At the transition-state theory on optB88-vdW//r2SCAN+rVV10 level, the reaction AlHMe2 → AlMe2* + H* (AlHMe2 = hydridodimethylaluminium) at a full inhibitor layer of butanethiol (bound by BuSH → C4H9S* + ½ H2; 6.1 per nm²) on clean (111) surface of copper (A = 1.48 nm², P = 10 Pa) (remark: not checked against measurements; from a constrained structure, not a true saddle; the top may be a constrained point on the way into the layer; with estimated vibrations) shows a log10[k(250 °C)/s⁻¹] for the adsorbed precursor state reacting of -10.9.